First-principles data

* YB6 (space group Pm-3m), Br substituting for B, 1 in 24: GGA-PBEsol substitution energy 5.49 eV
* CaPd2Sb(001) surface (space group Pnma), 9.1 Å thick layer: HISS (remark: doubtful: it includes the strain energy of another functional's geometry) surface energy 1.10 J/m2
* Zr3FeCu(100) surface (space group C2/m), 15.7 Å thick layer: HSE work function 2.78 eV
* Fe2Co3Ni2 (space group C2/m): MACE-MPA-0 (machine-learned potential) (remark: without LO-TO splitting) highest zone-center phonon frequency 229 cm-1
* Pt5PdAg2 (space group C2/m), neutral Pt vacancy (next to 4 Pd and 8 Pt), 32-atom cell: GGA-PBEsol density of states within about 0.4 eV of the Fermi level 1.149 states/eV per atom
* In2Ga3P4Sb (space group P1), neutral In vacancy (site 1 of 2), 30-atom host supercell: BEEF-vdW (remark: doubtful) net spin moment of the cell 1.001 μB
* Li3NdBi2 (space group P-3m1), (11-20) surface, 4.7 Å film: GGA-PBEsol net magnetic moment 0.53 μB/atom
* YZrGe, (100) film, roughly 8 angstroms thick, using the ordered phase's crystallographic axes, outermost yttrium atoms replaced by lanthanum: HSE theoretical band gap 0.00 eV
* Hf2ZrNi2Pd2As4 (space group Fmm2): r²SCAN formation energy -0.77 eV/atom
* Hf2TiNbN4 (space group I-4m2), neutral N vacancy (next to 3 Hf, 1 Nb and 2 Ti), 32-atom cell, from the pure elements: r²SCAN (remark: doubtful) formation energy 2.95 eV
* Ti2InS(11-20) surface (space group R3m), 8.4 Å thick layer: GGA-PBEsol density of states within about 0.2 eV of the Fermi level 0.881 states/eV per atom
* Mn2FeGe(110) surface (space group F-43m), 8.0 Å thick layer: GGA-PBEsol (remark: doubtful) net magnetic moment 0.82 μB/atom
* Cs2PdH4 (space group I4/mmm): GGA-PBEsol shear modulus (Hill average) 5.05 GPa, Young's modulus (Hill average) 13.37 GPa, elastic constant C11 16.06 GPa, elastic constant C12 9.76 GPa, elastic constant C13 9.62 GPa, elastic constant C33 25.44 GPa
* Ca3Al2O6(101) surface (space group I4/mmm), 3.6 Å thick layer: HISS electron affinity 1.72 eV
* In4P2AsSb (space group P-4m2), neutral P antisite on the Sb site, 32-atom supercell, referenced to the pure elements: mBEEF (remark: doubtful: it includes the strain energy of another functional's geometry) formation energy -0.36 eV
* TiV2Ru(110) surface (space group F-43m), 4.2 Å thick layer: mTASK work function 3.79 eV
* PtPd3(11-20) surface (space group P-6m2), 8.2 Å thick layer: GGA-PBEsol surface energy 2.09 J/m2
* Sn4PSe3(100) surface (space group I4/mmm), 11.6 Å thick layer: GGA-PBEsol work function 4.28 eV
* CaRhGe2 (space group C2/m): r2SCAN+D3(BJ)-ATM+SOC density of states within about 0.4 eV of the Fermi level 0.472 states/eV per atom
* Ti5Te4 (space group I4/m), (101) surface, 6.9 Å film: r²SCAN mean distance to the nearest neighbour 2.667 Å, distance between the film's outermost nuclei 5.566 Å, shortest distance between two atoms 2.627 Å
* La2Ru3Co (space group R-3m), neutral interstitial O, 24-atom supercell, referenced to the pure elements: WC (remark: doubtful: it includes the strain energy of another functional's geometry) formation energy -2.23 eV
* Hf4Ir4Co2Ni2Al3Ga (space group Fmm2): r²SCAN theoretical band gap 0.00 eV
* MgGeO3, (110) film, about 8 Å thick, with S for the outermost O: GGA-PBEsol theoretical band gap 0.66 eV
* HfFe6Sn6 (space group P6/mmm): GGA-PBEsol (remark: not the ground state) net magnetic moment 0.96 μB/atom
* Ti5In3 (space group P63/mcm): r²SCAN lattice constant a 8.055 Å, lattice constant c 5.447 Å
* PbCd3S4 (space group Pm), As substituting for S (next to 3 Cd), 1 in 16: HISS (remark: doubtful) theoretical widest gap near the Fermi level 0.950 eV
* ZrNb3C3 (space group R3m): MACE-MPA-0 (machine-learned potential) (remark: doubtful: the cell is unstable against strain in DFT) elastic constant C44 13.48 GPa, Poisson's ratio (Hill average) 0.396
* SnGe2(100) surface (space group I-4m2), 6.3 Å slab, dangling bonds saturated with H: MACE-MPA-0 (machine-learned potential) surface energy relative to the bulk and H2 molecules 0.364 J/m²
* V5Al4 (space group I4/mmm), Ti-for-vanadium substitution (next to 6 Al and 6 V), 1 of 15 replaced: r²SCAN density of states within about 0.4 eV of the Fermi level 0.636 states/eV per atom
* L12 PdCu3 (space group Pm-3m), Au substituting for Pd, 1 in 8: MACE-MPA-0 (machine-learned potential) substitution energy 0.27 eV
* In2Ga2S3Te (space group P3m1), neutral In vacancy (site 1 of 2), 32-atom host supercell: r2SCAN+D3(BJ) largest spin moment on one atom 0.102 μB
* ordered Sn0.2Ge0.8 (space group Imma), Sb-for-Sn substitution, 1 of 6 replaced: r²SCAN density of states within about 0.4 eV of the Fermi level 0.194 states/eV per atom